With GGA-PBEsol, we obtain for Cu₃In₂AlO₆ (space group C2/m, No. 12) (remark: doubtful) a static dielectric constant κ of 9.2.
With HSE, we obtain for Ta₃W₅ (space group Pmm2, No. 25) a volume of 16.8 Å³/atom.